Computed values

crystal  case  method  result
bare Si(001)-2×1 surface  reaction Si2H6(g) → Si2H5* + H* (dissociative adsorption) at the two atoms of one dimer (bare Si and bare Si), in-plane supercell area 2.36 nm²  r²SCAN+rVV10  d_Si-Si (new bond, final state) 2.35 Å; interatomic distance of the newly created H-Si bond in the reaction product 1.49 Å
otherwise H-covered Si(001)-2×1, with one Ga atom just under the site  reaction Si2H6(g) → SiH3* + SiH3* (dissociative adsorption) at the two atoms of one dimer (bare Si and bare Si), 2.36 nm² cell  r²SCAN+rVV10  Si–Si interatomic distance in the product geometry, shorter of the two new bonds 2.34 Å; larger of the two new Si–Si bond distances in the product structure 2.34 Å